At the ωB97M-V/SMD//B3LYP-D4 level, the aqueous cleavage of the Si-Si bond of SiHF2-SiH3 (a cluster model of silicon) by NH2O⁻ (3 further explicit waters, etchant at 1 mol/L, associative path) (remark: this method missed its lab check) shows an electronic energy of the first intermediate relative to the separated reactants (adduct) of -125.5 kJ/mol, an electronic energy of the second transition state relative to the separated reactants (Si-O forms) of -81.0 kJ/mol, an electronic energy of the second intermediate relative to the separated reactants (adduct) of -85.7 kJ/mol, an electronic energy of the third transition state relative to the separated reactants (H transfer) of -79.2 kJ/mol, an electronic energy of the third intermediate relative to the separated reactants (adduct) of -108.5 kJ/mol and an electronic energy of the fourth transition state relative to the separated reactants (Si-Si breaks) of -95.6 kJ/mol.
According to ωB97M-V/SMD//B3LYP-D4, the GeH<sub>2</sub>(OH)-SGeH<sub>3</sub> + H<sub>2</sub>O<sub>2</sub> reaction in water (Ge–S bond oxidation, cluster model of GeS<sub>2</sub>) (with 3 extra water molecules treated explicitly, 1 mol L⁻¹ etchant, oxidation via a multistep mechanism) (remark: this method missed its lab check) has an electronic energy of the first intermediate relative to the separated reactants (with the bond whole after the oxidant has split) of -87.2 kJ/mol and an electronic energy of the second transition state relative to the separated reactants (2 H transfers) of -85.1 kJ/mol.